Computed values

Calculations on Nb2 O5 (C2, No. 5) (no spin) with DFT-r2SCAN yield a ΔHf of -2.84 eV/atom. When Nb2 O5 (phase not stated) is measured, the formation enthalpy is -1940 kJ/mol, or -2.87 eV/atom (298 K).
With an independent-particle absorption spectrum (r2SCAN+rVV10, shifted to HSE06's gap), we obtain for K2 Na1 O4 P1 (I4̄, No. 82) (gap: HSE06, wavelength: 589, thickness: 500) an Abbe coefficient of 71.5.
Calculations on Ba1 Ge1 Li2 O4 (I4̄2m, No. 121) with DD-r2SCANH with spin-orbit coupling yield a theoretical band gap of 7.28 eV.
Calculations on β-VO(PO₄) with DFT-r2SCAN yield a ρ of 3.23 g/cm³ and a cohesive energy per atom of 5.61 eV/atom.
With r2SCAN+rVV10, we obtain for Cd1 Ga1 In1 Te4 (I4̄, No. 82) a theoretical minimum direct band gap of 1.48 eV.
With DFT-r2SCAN, we obtain for Ca1 F3 Nb1 O2 (Cc, No. 9) a ΔHf of -3.55 eV/atom.
Calculations on NaAcS2 (P3m1) with DFT-r2SCAN yield a net magnetization of 0.00 Bohr magnetons per atom.
Calculations on TlI3 (Pnma) with r2SCAN+rVV10, averaged at 300 K yield a mean hole effective mass mh* of 1.19 m_e.
Calculations on PmErCl6 (P-6) with DFT-r2SCAN yield a ρ of 4.48 g/cm³ and a decomposition energy ΔEd (compound minus competing phases) of 32 meV atom⁻¹.
Calculations on Ho2Ni2AlB6 (Cmmm) with phonons alone in r2SCAN, at 300 K yield an electronic mean free path ℓ at T = 300 K calculated with r²SCAN of 8.0 nm.
Calculations on Ti₂CH (P3m1, No. 156) with PBEsol with the coupling to phonons yield a γ of 7.75 mJ/(mol K²).
Calculations on Rh3SnH (Pm-3m) with DFT-PBEsol yield a ξ_clean of 2586 nm, a twice the first moment of the Eliashberg function α²F(ω) of 325 meV², a clean-limit London penetration depth of 56 nm and a logarithmic average phonon frequency ω_log of 18.7 meV.
With r2SCAN+rVV10, we obtain for As1 Na1 Te2 (R3̄m, No. 166) a static relative permittivity of 89.7.
With DFT-r2SCAN, we obtain for B3 K1 Na2 O6 (P1, No. 1) a theoretical minimum direct band gap of 4.84 eV.
Calculations on Tl4HgI4Br2 (P4/mnc) with DFT-r2SCAN yield a ρ of 6.90 g/cm³, a decomposition energy ΔEd (compound minus competing phases) of 8 meV atom⁻¹ and a cohesive energy per atom of 2.23 eV/atom.
Calculations on rhombohedral KIO₃ (R3m, No. 160) with DFT-r2SCAN (remark: with a line 88% as strong at 288 cm⁻¹) yield a wavenumber of the most intense Raman band in the 120–400 cm⁻¹ region of 161 cm⁻¹.
With r2SCAN+D4, we obtain for Ge1 O4 W1 (C2/c, No. 15) a net magnetization of 0.00 Bohr magnetons per atom.
Calculations on Mg1 Sn1 Th1 (I4/mmm, No. 139) with DFT-r2SCAN yield a net magnetization of 0.00 Bohr magnetons per atom.
With DFT-r2SCAN, we obtain for LaSb5O12 (R-3m) an isotope-pure κph at T = 300 K, averaged over directions (BTE, r2SCAN) of 5.33 W m-1 K-1 and a r2SCAN BTE 4ph share of heat-carrying phonon scattering at T = 300 K of 3 %.
Calculations on Tl₃MoO₄(HSeO₃)·2H₂O (P1, No. 1) with r2SCAN+rVV10 yield a volume of 14.4 A^3/atom.
With a learned potential, harmonic, on a structure that the potential relaxed and DFT didn't, we obtain for Na1 Nb1 Se2 (P6₃/mmc, No. 194) (element: Nb) a frequency of the softest zone-centre optic mode with a machine-learning interatomic potential (negative when imaginary) of 43 cm⁻¹, an ω_max(Γ) (MLIP, no LO-TO splitting) of 322 cm⁻¹, a lowest vibrational wavenumber among modes that double the unit cell (machine-learned force field, negative when imaginary) of 29 cm⁻¹, a most negative phonon frequency (MLIP, 0 if no imaginary modes) of 0 cm⁻¹, an upper limit of the phonon spectrum predicted by an ML potential of 323 cm⁻¹ and a mean phonon frequency ⟨ω⟩ (MLIP) of 188 cm⁻¹.
With DFT-r2SCAN, we obtain for B6 Mo2 Sc1 (R3̄m, No. 166) a volume of 9.0 A^3/atom.
With r2SCAN+rVV10, we obtain for Cl8 Li3 Na1 Zn2 (P2₁/m, No. 11) a wavenumber of the lowest optical phonon at the Γ point of 40 cm⁻¹, a highest optical phonon frequency for q → 0 including the nonanalytic term of 370 cm⁻¹ and a mean infrared-active phonon frequency of 189 cm⁻¹.
With r2SCAN+rVV10, we obtain for Be1 Os1 Th1 (P4/nmm, No. 129) a ρ of 13.07 g/cm³, a decomposition energy ΔEd (compound minus competing phases) of 86 meV atom⁻¹, a cohesive energy per atom of 6.52 eV/atom and a N(EF) of 0.45 per eV per atom.
Calculations on K2 Se3 (Cmc2₁, No. 36) with an optimally tuned hybrid (PBE-based, with a spin-orbit correction) yield a theoretical band gap indirectness (E_dir − Eg) from the optimally tuned hybrid of 0.08 eV.
With DFT-PBEsol, we obtain for 4Hb-TaSe2 (P63/mmc) a ΔHf of -0.84 eV/atom.
With DFT-r2SCAN, we obtain for B3 Ru1 V1 (Cmcm, No. 63) a ΔHf of -0.55 eV/atom.
With DFT-r2SCAN, we obtain for Be1 Cl4 Na2 (Pna2₁, No. 33) a ΔHf of -1.88 eV/atom. Experiment gives Be1 Cl4 Na2 (phase not stated) a formation enthalpy of -1324.2 kJ/mol, or -1.9606 eV/atom (298 K).
With r2SCAN+D4, we obtain for Sb2O2(SO4) (C2) a ΔHf of -1.44 eV/atom.
With r2SCAN+rVV10, we obtain for H2 Na1 P1 Se4 (Fdd2, No. 43) a ρ of 3.44 g/cm³, a decomposition energy ΔEd (compound minus competing phases) of 54 meV atom⁻¹ and a cohesive energy per atom of 2.80 eV/atom.
With BSE on r2SCAN, we obtain for H2OF3 (P2) an oxygen K-edge XANES linear dichroic signal of 13.334 Mb and a Bethe-Salpeter exciton binding energy Eb of the first O 1s absorption peak of 6.2 eV.
With linear response in PBEsol, we obtain for Al7 Ca3 Li2 (R3̄m, No. 166) an electron-phonon mass enhancement parameter λ of 0.34.